DFT results

| Compound | Symmetry | Functional | Remark | GeTe–SnTe mixing energy (I4/mmm endmembers as reference) [meV per atom] |
|---|---|---|---|---|
| orthorhombic ordered Sn0.75Ge0.25Te | Amm2 | HISS | doubtful: it includes the strain energy of another functional's geometry | 10.47 |